Calculated properties

YRuO₄ (space group P2₁/c), (001) surface plane, film thickness 7.2 Å by r2SCAN → surface energy 1.19 J/m²
PtNi3Cu2Al4 (space group P3m1), (11-20) surface, 8.0 Å film by HSE06 (remark: doubtful: it includes the strain energy of another functional's geometry) → surface energy 1.53 J/m²
Ga₃NAsSb (space group Imm2), (100) surface plane, film thickness 3.7 Å by PET-OMat-S (machine-learned potential) → surface energy 0.27 J/m²
La₂Pt₆Zn (space group P3̄m1), (0001) surface plane, film thickness 12.1 Å by BEEF-vdW (remark: doubtful: it includes the strain energy of another functional's geometry) → surface energy 0.79 J/m²
MnCu2Zn6 (space group C2/m), (100) surface, 10.5 Å film by r2SCAN+rVV10 (remark: not the ground state; doubtful: it includes the strain energy of another functional's geometry) → surface energy 1.48 J/m²
VHfTaO₆ (space group P4₂nm), (100) surface plane, film thickness 4.7 Å by PBEsol → surface energy 1.22 J/m²
Y₃BiTe₂ (space group C2/m), (100) surface plane, film thickness 12.3 Å by HSE06 (remark: doubtful: it includes the strain energy of another functional's geometry) → surface energy 0.39 J/m²
Bi (bismuth) (space group P6₃/mmc), (101̄1) surface plane, film thickness 7.7 Å by PBEsol → surface energy 0.49 J/m²; vs measured: Bi (phase not stated): mean surface energy 0.5 J/m² (513 K)
Ba₂PtAs₂ (space group C2/m), (010) surface plane, film thickness 8.5 Å by PBEsol → surface energy 0.77 J/m²
Cs₃IrH₆ (space group Fm3̄m), (110) surface plane, film thickness 6.3 Å by LDA (remark: doubtful: it includes the strain energy of another functional's geometry) → surface energy 0.30 J/m²
SnGe₂SeTe₂ (space group Cm), (010) surface plane, film thickness 8.3 Å by r2SCAN (remark: doubtful: it includes the strain energy of another functional's geometry) → surface energy 0.17 J/m²
SrMg₂Y (space group P4/mmm), (110) surface plane, film thickness 13.9 Å by LDA (remark: doubtful: it includes the strain energy of another functional's geometry) → surface energy 0.78 J/m²
ScPdAuZn (space group F4̄3m), (110) surface plane, film thickness 6.8 Å by HSE06 (remark: doubtful: it includes the strain energy of another functional's geometry) → surface energy 1.17 J/m²
Pb7Se6Te (space group C2/m), (100) surface, 13.6 Å film by HSE06 → surface energy 0.24 J/m²
VPt₅Ni₆ (space group Immm), (001) surface plane, film thickness 11.3 Å by r2SCAN → surface energy 2.10 J/m²
Na3Bi (space group P-3c1), (0001) surface, 14.4 Å film by PBEsol → surface energy 0.27 J/m²
Au5Sn4 (space group I4/m), (101) surface, 11.3 Å film by PBEsol → surface energy 0.54 J/m²
Fr₂Tl₃I₅ (space group C2/m), (010) surface plane, film thickness 10.1 Å by r2SCAN+D3(BJ)-ATM → surface energy 0.17 J/m²
FrRb₂Br₃ (space group P3̄m1), (101̄0) surface plane, film thickness 4.3 Å by PBEsol → surface energy 0.21 J/m²
ordered Cd₀.₄Zn₀.₆S (space group C2), (100) surface plane, film thickness 13.2 Å by HSE06 → surface energy 0.86 J/m²
D019 MoIr₃, (101̄0) surface plane, film thickness 14.2 Å by PET-MAD-S 1.6 (machine-learned potential) → surface energy 3.12 J/m²
BaSi₂ (barium disilicide) (space group C2/m), (010) surface plane, film thickness 6.3 Å by r2SCAN → surface energy 0.58 J/m²
SrPd₂P₄ (space group I4/mmm), (100) surface plane, film thickness 3.4 Å by HSE06 (remark: doubtful: it includes the strain energy of another functional's geometry) → surface energy 0.73 J/m²
half-Heusler TaCoSn (space group F-43m), (110) surface, 8.3 Å film by HSE06 (remark: doubtful: it includes the strain energy of another functional's geometry) → surface energy 2.46 J/m²
VFe₄Pt₅ (space group P4/mmm), (110) surface plane, film thickness 7.6 Å by r2SCAN → surface energy 2.43 J/m²
Co₂PtNi₂Al₅ (space group P4/mmm), (110) surface plane, film thickness 4.0 Å by r2SCAN → surface energy 2.05 J/m²
BaPt₂Al₂ (space group I4/mmm), (101) surface plane, film thickness 8.0 Å by r2SCAN → surface energy 1.03 J/m²
Pd₅Sn (space group R32), (101̄0) surface plane, film thickness 8.3 Å by HSE06 (remark: doubtful: it includes the strain energy of another functional's geometry) → surface energy 1.48 J/m²
MgAlB4 (space group P6/mmm), (11-20) surface, 7.6 Å film by PET-OMat-S (machine-learned potential) → surface energy 2.38 J/m²
La₃Ni₄Si₂ (space group C2/m), (110) surface plane, film thickness 14.9 Å by SevenNet-0 (machine-learned potential) → surface energy 0.99 J/m²
Cr₂GaC (chromium gallium carbide) (space group R3m), (112̄0) surface plane, film thickness 8.5 Å by PBEsol → surface energy 2.65 J/m²
InNiGe (space group F4̄3m), (110) surface plane, film thickness 10.4 Å by vdW-DF3-opt2 (remark: doubtful: it includes the strain energy of another functional's geometry) → surface energy 1.05 J/m²